[PBEsol on HSE06 geometries] diamond cubic Si, interstitial manganese, charge +1, spin 2, about C3v symmetry, nucleus: Si with 4 Si at 2.34 to 2.35 Å, 4.81 Å from the atom with the most spin, mean of 3 alike: local spin population from Voronoi analysis = 0.024 electrons